Simulation summary

wurtzite aluminum nitride, Mg substituting for Al adjacent to Mg substituting for Al, charge-state-specific ground-state geometry by DFT-r2SCAN (remark: not checked against measurements) => trace of the relaxation volume tensor for q = +1, E$_F$ at the VBM 10.1 Å³, relaxation volume for q = +1, E$_F$ at the CBM 16.9 Å³, rate of change of the formation energy with equibiaxial tensile strain in (001), charge +1, Fermi level at the top of the valence band -226 meV/%, rate of change of the formation energy with uniaxial-stress tensile strain along [100], q = +1, Fermi energy at the valence band edge, lowest value over orientations -87 meV/%, max. dE_f/dε over orientations (uniaxial stress ∥ [100], tensile ε > 0, q = +1, E$_F$ = E$_{VBM}$) -67 meV/%
interstitial O near the interface of Al2O3 on GaN(0001), 2.9 Å into the amorphous Al2O3 from interface 2, the N face, (000-1), of GaN against Al2O3, bonded to 2 Al + 1 O at charge 0, bonded to 4 Al at charge -2 by DFT-HSE06 (remark: one site in one model; a metastable level; its depth differs with its charge; this method missed its lab check) => (-1/-2) charge transition level above the a-Al$_2$O$_3$ VBM 1.89 eV, depth of the (-1/-2) defect level below the conduction band edge of amorphous Al$_2$O$_3$ 3.54 eV
CH$_3$CH$_2$CH$_2$CH$_3$ adsorbed on the Al/Cu-terminated (001) surface of η2-CuAl, indexed with b < c < a by RPBE//rev-vdW-DF2 (remark: the same calculation in rev-vdW-DF2 missed its lab check) => ΔE$_{ads}$ (negative for stable adsorption) 0.19 eV, formation energy (reference species: CH$_4$(g), H$_2$(g)) 2.58 eV
cobalt (Co) (#194), (0001) cleavage through a layer of substitutional Pt on Co sites, platinum sheet concentration 4.78/nm², equivalent to 1 in every 4 primitive planar cells, neutral supercell, split at an interlayer distance of 1.98 Å by DFT-PBEsol => unrelaxed E$_{sep}$ (opening δ = 2.2 Å) 4.433 J m-2, unrelaxed W$_{sep}$ at large separation 4.730 J m-2